Calculated properties

GeIBr in P3m1 by HSE06 => assured DOS mass md* for holes from HSE06 2.52 mₑ, average in-plane hole effective mass (HSE06) 1.242 mₑ